DFT results

The (310) surface of TaV4C5 in I4/m was studied in r2SCAN, where its specific surface energy equals 1.47 J/m2.

Within r²SCAN+rVV10, the (011) surface of Na2SbBr5 in P-1 is found to have a specific surface energy of 0.17 J/m2.

Within r2SCAN, BaBeSi(10-13) in P63/mmc is found to have a specific surface energy of 0.78 J/m2.

Within r2SCAN, ordered Ta0.75Nb0.25(100) in Pm-3n is found to have a specific surface energy of 2.46 J/m2.

Within r²SCAN+rVV10, ScBr3(0001) in R-3c is found to have a specific surface energy of 0.28 J/m2.

The (02-21) surface of Pb2FeOsO6 in R3 was studied in r2SCAN, where its specific surface energy equals 0.88 J/m2.

Bi2O2Te(103) in I4/mmm was studied in r2SCAN, where its specific surface energy equals 0.42 J/m2.

Within r2SCAN, AgCdSCl(111) in P4/mmm (remark: perhaps lowered by a distortion) is found to have a specific surface energy of 0.33 J/m2.

CsHgF4(11-3) in C2/c was studied in r²SCAN+rVV10, where its specific surface energy equals 0.31 J/m2.

Within r2SCAN, the (111) surface of La2C3 in I-43d (remark: perhaps lowered by a distortion) is found to have a specific surface energy of 1.03 J/m2.

Ca2AlSbO6(11-1) in P21/c was studied in r2SCAN, where its specific surface energy equals 1.52 J/m2.

Within r²SCAN+rVV10, Nd5Bi3(10-12) in P63/mcm is found to have a specific surface energy of 1.02 J/m2.

The (010) surface of GeOsSe in Pmn21 was studied in r²SCAN+rVV10, where its specific surface energy equals 1.49 J/m2.

Within r2SCAN, Zn2TiO4(001) in P4122 (remark: may be polar) is found to have a specific surface energy of 1.63 J/m2.

Within r2SCAN, B6TeO12(211) in Pnnm is found to have a specific surface energy of 0.53 J/m2.

Within r2SCAN, Rb2Zn2As2Br(112) in I4/mmm is found to have a specific surface energy of 0.31 J/m2.

Within r2SCAN, the (121) surface of ZnGa2GeP4 in I-4 is found to have a specific surface energy of 0.94 J/m2.

ordered Mg0.5Hg0.125Cd0.25Zn0.125Sb2(310) in P1 was studied in r²SCAN+rVV10 (remark: perhaps lowered by a distortion), where its specific surface energy equals 0.64 J/m2.

The (001) surface of Pt5Si3 in Fmmm was studied in r2SCAN, where its specific surface energy equals 0.87 J/m2.

Within r2SCAN, the (11-20) surface of ferroelectric LiNbO3 in R3c is found to have a specific surface energy of 1.19 J/m2.

Cu2HgSiTe4(101) in I-4 was studied in r2SCAN (remark: may be polar), where its specific surface energy equals 0.38 J/m2.

ZrHgTl6(001) in P4mm was studied in r2SCAN, where its specific surface energy equals 0.23 J/m2.

Within r2SCAN, CaZrO3(10-17) in R-3 is found to have a specific surface energy of 1.07 J/m2.

The (001) surface of KNa3Ta4Si8O28 in P1 was studied in r2SCAN, where its specific surface energy equals 0.97 J/m2.

Sr4Ga10Sn13(310) in I-43m was studied in PBEsol, where its specific surface energy equals 0.58 J/m2.

Be2AlF7(11-20) in R-3 was studied in r2SCAN, where its specific surface energy equals 0.83 J/m2.

monoclinic Rb2MoO4(11-1) was studied in r2SCAN, where its specific surface energy equals 0.25 J/m2.

Within r²SCAN+rVV10, ordered RbNaSnSbBr0.5Cl0.5(10-17) in R3m (remark: may be polar) is found to have a specific surface energy of 0.43 J/m2.

The (10-10) surface of TiNbN2 in P63/mmc was studied in PBEsol, where its specific surface energy equals 2.16 J/m2.

Within r²SCAN+rVV10, spinel Si3N4(311) is found to have a specific surface energy of 3.26 J/m2. As measured, Si3N4 (phase not stated) has a mean surface energy of 1.8 J/m² (clean powder).

Bi4Sc2In6Ga4O21(001) in Cm was studied in r2SCAN, where its specific surface energy equals 0.48 J/m2.

Zr2Co2GeTe(01-12) in R3m (spin-restricted) was studied in r2SCAN (remark: may be polar), where its specific surface energy equals 1.80 J/m2.